We ran r2SCAN+rVV10 on a loss peak (mostly the Si-H stretch of SiH bonded to Ge and two Si) in the infrared difference spectrum (after less before, reacting groups only, field normal to the surface, 20 cm-1 line width) of the step H* + Cl* → HCl(g) (at the two atoms of one dimer (Si-H and Ge-Cl)) on otherwise clean Si(001)-2×1 (2.4 nm² cell) (remark: the product may have lower forms) and found that its vibrational frequency in the harmonic approximation is 2182 1/cm.
When a Sn atom (in a molecule with no bond to the surface; bonded to 4 N) of intact adsorbed Sn(NMe2)4 on a-SiO$_2$ (4.1 Si-CH$_3$/nm²) (at a coverage of 0.69/nm²) is calculated with PBEsol ΔSCF on r2SCAN+rVV10 geometries (remark: its lab check passed, but had no case like this; one small patch, and a learned potential made the glass; its calibration, in a metal, may not carry over), the Sn 3d5/2 XPS peak position on a binding-energy scale zeroed at the adsorbate-free surface's vacuum level and calibrated with one measured line is 490.71 eV.
When the gas-phase dissociation W(NtBu)(NMe2)2 → W(NtBu)(NMe2) + NMe2 is calculated with ωB97M-V//ωB97X-D3(BJ) (remark: not checked against measurements; a ground state's spin is unsure), the BDE(0 K) is 4.09 eV.
When a neutral Si atom on Ge's site in Ge(001) surface with a 2×1 surface unit cell and Cl termination (slab model with a 1.28 nm² lateral cell) is calculated with HSE06-D3(BJ)//r2SCAN+rVV10 (remark: r2SCAN+rVV10 missed its lab check), the E(top layer) − E(layer 9) is -0.34 eV, the E(layer 2) − E(layer 9) is 0.02 eV, the layer-9-to-layer-3 segregation energy, inter-row position, negative values favour segregation is 0.03 eV, the E(layer 3, under a dimer row) − E(layer 9) is -0.03 eV, the energy of the atom in the fourth layer between the dimer rows relative to the ninth layer is 0.04 eV and the segregation energy to the 4th atomic layer from the 9th, under a dimer row (negative = energetically favored) is -0.04 eV.
When the gas-phase dissociation Hf(NEt2)2⁻ → Hf(NEt2) + NEt2⁻ is calculated with ωB97M-V//ωB97X-D3(BJ) (remark: not checked against measurements; more diffuse functions might bind the anion more), the energy change on dissociation at 0 K is 3.10 eV.
When P21/c monoclinic Hf$_{0.5}$Zr$_{0.5}$O$_2$ with 6.25% Al and 3.12% Ge cation-site substitution and 1.56% compensating O-site vacancies (cell and ions relaxed to zero stress, single Zr$_{15}$Hf$_{14}$Al$_2$GeO$_{63}$ SQS cell) is calculated with r2SCAN+rVV10 (remark: not checked against measurements), the ΔE relative to the polar Pca2_1 phase is -23.6 meV per formula unit.
When the Nb atom adsorbed on Si-terminated C40-NbSi$_2$(10$\bar{1}$1) (lowest-energy surface reconstruction found within the (1×1) cell) is calculated with DFT (PBEsol) (remark: the same calculation in r2SCAN missed its lab check on pure metals' adatoms; its lowest form is Nb on Si's site plus Si adatom; a lower path may exist; this form of the face wouldn't be stable in equilibrium), the migration energy along [010] is 1.44 eV, the activation energy for diffusion along [010] (formation + migration), stoichiometric crystal at 300 °C is 2.49 eV, the hopping barrier along [010] measured from the deepest metastable state on the hop path is 1.38 eV, the saddle-point energy for hopping along [010], referenced to the unreconstructed defect is 1.25 eV, the activation energy for migration across [010] is 1.88 eV and the effective diffusion barrier across [010], formation energy plus migration barrier, stoichiometric crystal at 300 °C is 2.93 eV.
When a substitutional Se dopant (Se$_\text{Ge}$) in Ge (electrically neutral) is calculated with HSE06 hybrid DFT (remark: rough, as its electronic state depends on the k-points; the force constants are rough), the Se self-force constant along the softest principal axis is 5.5 eV/Å², the middle eigenvalue of the on-site force-constant matrix of Se is 5.5 eV/Å² and the on-site spring constant k$_{max}$ of selenium in the direction of greatest stiffness is 6.6 eV/Å².
When the aqueous conversion of [Sr(C2H4NO2)(H2O)7]⁺ (dodecahedral, singlet, ligand bound by 1 carboxyl O) to [Sr(C2H4NO2)(H2O)5]⁺ (pentagonal bipyramidal, singlet, ligand bound by 1 amine N and 1 carboxyl O) (balanced by liquid water; ligand, in any protonation state: glycinate) is calculated with r2SCAN-D4/SMD//B3LYP-D4 with no outer waters (remark: not checked against measurements), the standard Gibbs energy change (ΔG°, 25 °C) is 14.4 kJ mol⁻¹.
We ran r2SCAN+rVV10 on wurtzite AlN doped with 16.7% Gd on the cation sites (biaxially strained (+3%) (0001) film, single Al$_{40}$Gd$_8$N$_{48}$ SQS, coherent polarization reversal through the layered hexagonal phase) (remark: 4f levels left out) and found that its volume per cation site at the transition state is 21.80 Å³, its (c/a)_TS is 1.370 and its calculated band-gap energy (at the transition state) is 2.21 eV.
When Gd-doped polar orthorhombic ZrO$_2$ (Pca2₁) with Gd on 6.25% of cation sites and charge-compensating vacancies on 1.56% of O sites ((111)-oriented film at -2% biaxial strain, single Zr$_{30}$Gd$_2$O$_{63}$ special quasirandom structure) is calculated with r2SCAN meta-GGA (remark: not checked against measurements; the polar phase is strongly distorted), the one third of the trace of the static dielectric tensor at fixed strain is 30.4, the static dielectric constant normal to the film at fixed strain is 30.6, the orientationally averaged ε$_∞$ is 4.97, the static dielectric constant for E ∥ a (long axis), clamped cell is 22.0, the static dielectric constant along b at fixed strain is 30.4 and the static dielectric constant along the polar c axis at fixed strain is 38.8.
We ran transition-state theory on r2SCAN-D4//PBE0-D3(BJ) on the gas-phase reaction Hf(OiPr)4 + H2O → Hf(OH)(OiPr)3 + iPrOH (remark: not checked against measurements; the saddle lies below the separated products; the reactants first form a complex; the barrier from the reactants' complex may be much higher) and found that its log10(k′/s⁻¹), with k′ the pseudo-first-order rate constant at 100 Pa co-reactant and 200 °C is 2.4, its log10(k′/s⁻¹), with k′ the pseudo-first-order rate constant at 100 Pa co-reactant and 300 °C is 2.0 and its log10(k′/s⁻¹), with k′ the pseudo-first-order rate constant at 100 Pa co-reactant and 400 °C is 1.8.
We ran scalar-relativistic Hartree-Fock on an isolated Tc⁰–Hf⁰ atom pair (lowest-energy state found, zero impact parameter, as a function of c.m. collision energy) (remark: not checked against measurements) and found that its distance of closest approach at 300 eV is 0.934 Å, its distance of closest approach at 1000 eV is 0.706 Å and its distance of closest approach at 3000 eV is 0.522 Å.
When Fe on Si's site in GeSi3 in P-4m2 (an ordered alloy, on the 2g site with 2 Si + 2 Ge neighbours at a mean 2.38 Å) is calculated with r2SCAN with HSE06 band edges (remark: a further charge may be stable; this method missed its lab check), the q$_{max}$ (stable charge states) is 0.00 e and the lowest stable charge state is -1 e.
We ran scalar-relativistic MP2 on an isolated Cl⁰–Pd⁰ atom pair (lowest-energy state found, zero impact parameter, as a function of c.m. collision energy) (remark: not checked against measurements) and found that its distance of closest approach at 1000 eV is 0.562 Å and its distance of closest approach at 3000 eV is 0.3838 Å.
When interstitial K (K$_\text{i}$) in rutile TiO$_2$ in P4$_2$/mnm is calculated with DD-RSH-CAM (remark: a lower state may be missing; this method missed its lab check on levels), the 300 K emission peak width (FWHM) for capture of a VBM hole by the 0 charge state is 0.70 eV.
We ran ωB97X-D3(BJ) on gaseous Ta(NEtMe)⁻ (quartet, anion of: (ethylmethylamido)tantalum) and found that its ZPE correction is 2.964 eV.
We ran r2SCAN meta-GGA on an O atom (bonded to 2 In and 2 Zn; 3.08 Å from the defect) at an O vacancy holding two H (charge +2; as one H on metal and a hydroxyl; the missing O was bonded to 2 In and 1 Zn; nearest metals Zn at 1.9 Å, In at 2.0 Å, In at 2.3 Å, In at 3.2 Å and In at 3.4 Å) in In-Zn-O in the amorphous phase (In:Zn at. ratio 1:1) (remark: not checked against measurements; a learned potential made the glass; without the cell's charged background, about 0.2 eV higher per unit of positive charge; with the core hole its sign may differ) and found that its O 1s binding energy shift in the initial-state approximation, relative to the O mean in the pristine film is 0.38 eV and its initial-state O 1s core-level binding energy shift relative to the same atom in the defect-free structure is 0.14 eV.
We ran LAK + Boltzmann transport with a constant relaxation time on tetragonal BaCu$_8$As$_4$ in I4/m (r2SCAN-optimized geometry) (remark: the same calculation in r2SCAN missed its lab check on Hall coefficients for a constant mean free path; so anisotropic that a polycrystal's value can lie far from the mean) and found that its initial slope dρ_H/dB of the ordinary Hall resistivity for B ∥ a at 295 K (negative if electron-like) is 4.82 ×10⁻¹⁰ m³/C, its ordinary weak-field Hall coefficient at 295 K with the field along the c axis (negative for electron-like carriers) is 10.8 ×10⁻¹⁰ m³/C and its direction-averaged initial slope dρ_H/dB of the ordinary Hall resistivity at 295 K (negative if electron-like) is 6.82 ×10⁻¹⁰ m³/C.
When the gas-phase reaction CH3CH2SH + Si(O)(OSiH3)3 → CH2CH2SH + Si(OH)(OSiH3)3 (second reactant: a molecular model of a non-bridging oxygen, which is an Si-O radical; surface modeled: silica) is calculated with CCSD(T)//ωB97X-D3(BJ) (remark: not checked against measurements), the enthalpy of reaction at 298 K is -95.0 kJ mol⁻¹.
We ran r2SCAN meta-GGA on a stack of monoclinic ZrO2(010) between TiN(001) electrodes with 5.5 more O per nm² (int. 1) (remark: one small model of the interface; the same calculation in HSE06 failed its lab check on electron barriers) and found that its valence band offset between the electrode Fermi level and the oxide VBM is 2.76 eV.
When a free-standing (101) film of 8 cation layers cut from polar orthorhombic (Pca21) HfO2 (polar axis c, with 1 NH3 taken up on each face per 36 Å² cell) is calculated with r2SCAN+rVV10 (remark: not checked against measurements), the E(parent bulk) − E(monoclinic P21/c bulk) is 44.8 meV per cation.
We ran one-shot HSE06 on r2SCAN+rVV10 orbitals and geometries on a free-standing (001) film of 6 cation layers cut from tetragonal (P42/nmc) Hf0.5Zr0.5O2 (indexed on a 3.6 × 3.6 × 5.2 Å cell, Hf and Zr in alternate planes, 1×2 cell, bare) (remark: not checked against measurements; it may have no barrier to the lower form; only metastable; the k-mesh can miss a band edge) and found that its mean electron affinity χ of the two faces, referenced to the bulk conduction band minimum is 2.90 eV.
We ran PBEsol on r2SCAN geometries on Si migration by the vacancy mechanism in Ta in Im-3m (on Ta's site, paired with a vacancy of Ta) (remark: the same calculation in r2SCAN missed its lab check on differences between solutes) and found that its Q with thermal equilibrium vacancies is 3.61 eV and its extrinsic diffusion activation energy (fixed vacancy concentration) is 0.34 eV.
When polar orthorhombic (Pca21) ZrO2 with Gd on 6.25% of the cation sites, Si on 3.12% of the cation sites and compensating vacancies on 1.56% of the O sites (stress-free, one quasi-random Zr29Gd2SiO63 cell, single domain, axis 1 the long one and 3 along the polarization as counted from fluorite) is calculated with DFT-LDA (remark: not checked against measurements; functionals disagree widely), the e33 is -1.06 C/m².
When an In atom (bonded to 6 O; 3.89 Å from the defect) at an O vacancy (charge 0; the missing O was bonded to 1 In, 1 Ga and 2 Zn; nearest metals Ga at 1.7 Å, In at 1.8 Å, Zn at 2.5 Å, Zn at 2.6 Å and Ga at 3.4 Å) in amorphous InGaZnO4 (cooled at 270 K/ps) is calculated with r2SCAN meta-GGA (remark: not checked against measurements; a learned potential made the glass; with the core hole its sign may differ), the In 1s binding energy shift in the initial-state approximation, relative to the In mean in the pristine film is -0.52 eV and the initial-state In 1s core-level binding energy shift relative to the same atom in the defect-free structure is -0.04 eV.
We ran transition-state theory on optB88-vdW//r2SCAN+rVV10 on the reaction BuPO3H2 → O2P(OH)Bu* + H* (by O-H scission; BuPO3H2 = butylphosphonic acid) on clean ruthenium (0001) surface (cell footprint 1.01 nm², gas pressure set to 10 Pa) (remark: r2SCAN+rVV10 missed its lab check on sticking probabilities) and found that its Arrhenius activation energy of the reaction from the adsorbed state at 250 °C is 0.20 eV, its log10(k/s⁻¹) from the adsorbed state at 250 °C is 10.6, its log10 of the backward rate constant (s⁻¹) at 250 °C is 1.2 and its log10 γ (γ = reaction probability per collision) at 250 °C is 0.0.
When a C atom (bonded to H and 2 C, and to Ti of the surface; one of 2 alike) of intact adsorbed thiophene on bare (001) surface of C54-TiSi$_2$ (at a coverage of 0.64/nm²) is calculated with r2SCAN on r2SCAN+rVV10 geometries (remark: the thin slab distorts; the surface is metastable, as it has a lower form), the Bader effective charge of carbon in the ground state is -0.10 e, the Bader charge of C with the core hole (hole charge included) is -1.28 e, the adsorbate's uptake of Bader electrons in response to core ionisation (overstates the charge transfer) is 0.83 and the CLS_max − CLS_min for C 1s over like atoms (initial state) is 0.05 eV.
We ran CCSD(T)//ωB97X-D3(BJ) on the reaction CF$_3$OCF=CF$_2$(g) → CF$_3$OCCF$_2$(g) + F(g) (parent molecule: perfluoro(methyl vinyl ether)) (remark: not checked against measurements) and found that its BDE(0 K) is 5.24 eV.
When Hf6PtAl2 in P-62m (r2SCAN structure) is calculated with LAK, the average Fermi velocity is 4.72 ×10⁵ m/s.
We ran PBEsol + non-self-consistent spin-orbit coupling on rescaled r2SCAN geometries on a free-standing (001) slab, 0.6 nm thick, of orthorhombic PtSi in Pnma (8-atomic-layer slab, both surfaces Si-terminated, unrelaxed spacing of 0.66 Å to the subsurface Pt layer, T = 300 K, transport along [010]) (remark: not checked against measurements) and found that its width-normalised Sharvin conductance G$_{Sh}$/W is 6.91 G₀/nm, its area-normalized ballistic conductance is 0.904 ×10¹⁵ S/m², its ballistic conductance per unit area normalised by its bulk value is 2.22 and its conductivity ratio σ/σ$_{bulk}$ assuming equal, constant relaxation times is 1.86.
We ran LAK on r2SCAN geometries on an O atom (bonded to 4 Zn; 3.33 Å from the defect) at interstitial H (charge -1; as H on metal; nearest metals Zn at 1.7 Å, Zn at 1.8 Å, Zn at 2.6 Å, Zn at 3.3 Å and Zn at 3.3 Å) in Ga-Zn-O in the amorphous phase (Ga:Zn at. ratio 1:5) (remark: such values missed their lab check; a learned potential made the glass; usually not the lowest form at this charge) and found that its ¹⁷O C_Q is 1.52 MHz.